GGA-PBEsol predicts that Pb2GeSn [Pmm2] (remark: without LO-TO splitting) has a top optical phonon of 191 cm⁻¹.
WC predicts that MgZnSSe [P4/mmm] has a volume of 18.3 Å³ per atom.
HSE predicts that ScZn3InO6 [R3m] (under an applied pressure of 4 GPa) has a theoretical smallest direct gap of 3.135 eV.
LDA gives VRuAgAu [Pmmm] a theoretical band gap of 0.00 eV.
GGA-PBEsol predicts that ScIn3O6 [Pmn21] has a mean electron mass of 0.21 electron masses.
HSE predicts that Ga4AlBAs6 [P3m1] (using the Ga4AlBP6 cell parameters) has a theoretical band gap of 0.98 eV.
r2SCAN+D3(BJ) gives BiSb3STe5 [Pm] (uniaxial ε_[001] = +2.4%, ε⊥ = 0) an energy relative to the unstrained cell of 1.675 meV/atom and a uniaxial stress, positive in tension of 0.649 GPa.
HSE predicts that delafossite LuAgO2 [R-3m] has a theoretical band gap of 3.51 eV.
HSE gives PdTe2 [P-3m1] (-2.25% axial strain in the [0001] direction) a density of states within about 0.2 eV of the Fermi level of 0.392 states/eV per atom, a mean Fermi velocity of 7.070 10⁵ m/s, an energy relative to the unstrained cell of 2.224 meV/atom and a uniaxial stress, positive in tension of -1.370 GPa.
BEEF-vdW predicts that Sc3AuZn3Si2 [P-62m] has a volume of 17.4 Å³ per atom.
LDA gives MoCo6Ga [P4/mmm] a density of states within about 0.4 eV of the Fermi level of 1.325 states/eV per atom.
r2SCAN-L predicts that Cd3SSe2 [P3m1] has an energy of formation of -0.73 eV per atom.